First-principles data

TiV$_{2}$Ga$_{3}$ (Cmmm) by r²SCAN+SOC -> V/N 14.3 Å³/atom
BaSr4N2S2 (C2/m) by DFT-PBEsol -> m$_{h}$* (harmonic average over directions) 1.803 mₑ, Hill shear modulus 24.60 GPa, polycrystalline Young's modulus (Hill) 63.59 GPa, largest normal-mode wavenumber at the simulation cell's Brillouin-zone center 375.8 1/cm, E$_{mix}$ (ref. Sr$_{5}$N$_{2}$S$_{2}$ and Ba$_{5}$N$_{2}$S$_{2}$, both C2/m) 5.985 meV per atom, Poisson's ratio (Hill) 0.293
BeCd$_{3}$SeTe$_{3}$ (R3m) by DFT-PBEsol -> min. optical phonon freq. at Γ (imag. as negative) 23.16 1/cm
Cd2Mg2STe3 (Pmm2) by r²SCAN+SOC -> computed minimum direct energy gap 1.569 eV